Calculated properties

- GaF₃(011̄2) surface with one added formula unit of GaF₃, reaction Ga* + F* + Si(CH3)3(OCH3)(g) → Ga(OCH3)* + SiF(CH3)3(g) at the added Ga atom (originally bonded to 6 F), A = 2.01 nm² per surface cell: RPBE//r2SCAN+rVV10 (remark: not checked against measurements; a state may be metastable) ligand-uptake reaction energy -0.67 eV
- ZnF₂(110), reaction Zn(tfac)* + F* + Htfac(g) → Zn(tfac)2* + HF(g) (tfac = trifluoroacetylacetonate) at a top Zn atom (originally bonded to 5 F), A = 1.65 nm² per surface cell: HSE06-D3(BJ)//r2SCAN+rVV10 (remark: not checked against measurements; a state may be metastable) ligand-uptake reaction energy 0.55 eV
- anatase TiO₂(101) covered with 10.3 F per nm², reaction TiH* + F* + H2(g) → TiH2* + HF(g) at a top Ti atom (originally bonded to 4 O and 2 F), A = 1.16 nm² per surface cell: r2SCAN+rVV10 (remark: not checked against measurements; a state may be metastable) ligand-uptake reaction energy 1.71 eV
- HfF₄(100), reaction Hf(OH)3* + F* + H2O(g) → Hf(OH)4* + HF(g) at a top Hf atom (originally bonded to 6 F), A = 1.52 nm² per surface cell: rev-vdW-DF2//r2SCAN+rVV10 (remark: not checked against measurements) ligand-uptake reaction energy 0.38 eV
- YF₃(010), reaction Y* + CO(g) → Y(CO)* at a top Y atom (originally bonded to 8 F), A = 1.66 nm² per surface cell: HSE06-D3(BJ)//r2SCAN+rVV10 (remark: not checked against measurements) ligand-uptake reaction energy -0.41 eV
- rutile-structured SnO₂(110) after surface fluorination to 9.3 F/nm², reaction Sn(SCH3)3* + F* + CH3SH(g) → Sn(SCH3)4* + HF(g) at a top Sn atom (originally bonded to 5 O and 1 F), A = 1.29 nm² per surface cell: r2SCAN+rVV10 (remark: not checked against measurements; a state may be metastable; sensitive to the slab's thickness) ligand-uptake reaction energy 1.18 eV
- AgCl(100), reaction Ag* + CO(g) → Ag(CO)* at a top Ag atom (originally bonded to 4 Cl), A = 1.81 nm² per surface cell: rev-vdW-DF2//r2SCAN+rVV10 (remark: not checked against measurements; the whole slab distorted, so it may not be the real surface) ligand-uptake reaction energy -0.38 eV
- BaF2(111), reaction BaH* + F* + H2(g) → BaH2* + HF(g) at a top Ba atom (originally bonded to 7 F), 1.48 nm² cell: RPBE//r2SCAN+rVV10 (remark: not checked against measurements) ligand-uptake reaction energy 2.32 eV
- CuCl(110), reaction Cu* + Cl* + Hacac(g) → Cu(acac)* + HCl(g) at a top Cu atom (originally bonded to 3 Cl), A = 1.60 nm² per surface cell: r2SCAN+rVV10 (remark: not checked against measurements; the whole slab distorted, so it may not be the real surface) ligand-uptake reaction energy 0.63 eV
- CaF₂(111), reaction Ca* + F* + HCOOH(g) → Ca(HCOO)* + HF(g) at a top Ca atom (originally bonded to 7 F), A = 1.52 nm² per surface cell: r2SCAN+rVV10 (remark: not checked against measurements) ligand-uptake reaction energy 0.13 eV
- adsorbate-free amorphous Al₂O₃, reaction AlCl3* + TMEDA(g) → AlCl3(TMEDA)* (TMEDA = tetramethylethylenediamine) at a top Al atom (originally bonded to 3 O), A = 1.11 nm² per surface cell: r2SCAN+rVV10 (remark: not checked against measurements; a state may be metastable; crowded by its periodic images; one patch of a glass that a learned potential made) ligand-uptake reaction energy -0.95 eV
- F-covered AlN(0001) having three F atoms for each four uppermost Al, reaction Al* + F* + Si(CH3)3(OCH3)(g) → Al(OCH3)* + SiF(CH3)3(g) at a top Al atom (originally bonded to 3 N and 3 F), A = 1.33 nm² per surface cell: r2SCAN+rVV10 (remark: not checked against measurements; the polar slab has an unscreened field) ligand-uptake reaction energy -0.75 eV
- clean m-ZrO₂(1̄11), reaction Zr(OiPr)3* + iPrOH(g) → Zr(OiPr)4* + H* (on O) at a top Zr atom (originally bonded to 6 O), A = 1.33 nm² per surface cell: ωB97M-V//r2SCAN+rVV10 (remark: not checked against measurements; a state may be metastable; crowded by its periodic images; the last uptake includes an O atom's return to its site) ligand-uptake reaction energy -0.75 eV
- SrF₂(111), reaction Sr* + F* + HNMe2(g) → Sr(NMe2)* + HF(g) at a top Sr atom (originally bonded to 7 F), A = 1.29 nm² per surface cell: rev-vdW-DF2//r2SCAN+rVV10 (remark: not checked against measurements) ligand-uptake reaction energy 2.21 eV
- MgF₂(110), reaction Mg* + F* + Hdmae(g) → Mg(dmae)* + HF(g) (dmae = 2-dimethylaminoethoxide) at a top Mg atom (originally bonded to 5 F), A = 1.58 nm² per surface cell: ωB97M-V//r2SCAN+rVV10 (remark: not checked against measurements) ligand-uptake reaction energy -0.61 eV
- β-ZrF₄ (1̄11) facet, reaction Zr(HCOO)3* + F* + HCOOH(g) → Zr(HCOO)4* + HF(g) at a top Zr atom (originally bonded to 6 F), A = 1.80 nm² per surface cell: rev-vdW-DF2//r2SCAN+rVV10 (remark: not checked against measurements; a state may be metastable) ligand-uptake reaction energy 0.20 eV
- β-Si₃N₄(0001) surface terminated with 6.0 F and 6.0 NH per nm², reaction Si* + F* + HBr(g) → SiBr* + HF(g) at a top Si atom (originally bonded to 3 N and 1 F), A = 1.50 nm² per surface cell: r2SCAN+rVV10 (remark: not checked against measurements) ligand-uptake reaction energy 0.73 eV
- CoCl₂(101̄4) surface with one added formula unit of CoCl₂, reaction Co* + en(g) → Co(en)* (en = ethylenediamine) at the added Co atom (originally bonded to 4 Cl), A = 1.49 nm² per surface cell: HSE06-D3(BJ)//r2SCAN+rVV10 (remark: not checked against measurements) ligand-uptake reaction energy -2.41 eV
- InF₃(011̄2), reaction In(CF3COO)* + F* + CF3COOH(g) → In(CF3COO)2* + HF(g) at a top In atom (originally bonded to 6 F), A = 1.17 nm² per surface cell: rev-vdW-DF2//r2SCAN+rVV10 (remark: not checked against measurements; a state may be metastable) ligand-uptake reaction energy 0.06 eV
- MnCl₂(101̄4), reaction Mn* + SMe2(g) → Mn(SMe2)* at a top Mn atom (originally bonded to 5 Cl), A = 1.58 nm² per surface cell: RPBE//r2SCAN+rVV10 (remark: not checked against measurements) ligand-uptake reaction energy -0.29 eV
- bare bixbyite Sc2O3(111), reaction Sc* + CH3OH(g) → Sc(OCH3)* + H* (on O) at a top Sc atom (originally bonded to 5 O), 1.67 nm² cell: r2SCAN+rVV10 (remark: not checked against measurements) ligand-uptake reaction energy -1.93 eV
- F-covered GaN(0001) having three F atoms for each four uppermost Ga, reaction Ga* + F* + H(Me2amd)(g) → Ga(Me2amd)* + HF(g) (Me2amd = N,N'-dimethylacetamidinate) at a top Ga atom (originally bonded to 3 N and 3 F), A = 1.40 nm² per surface cell: ωB97M-V//r2SCAN+rVV10 (remark: not checked against measurements; the polar slab has an unscreened field) ligand-uptake reaction energy -2.09 eV
- unpassivated MgO(100) surface, reaction Mg(dmae)* + Hdmae(g) → Mg(dmae)2* + H* (on O) (dmae = 2-dimethylaminoethoxide) at a top Mg atom (originally bonded to 5 O), A = 1.41 nm² per surface cell: RPBE//r2SCAN+rVV10 (remark: not checked against measurements; a state may be metastable; crowded by its periodic images) ligand-uptake reaction energy 0.40 eV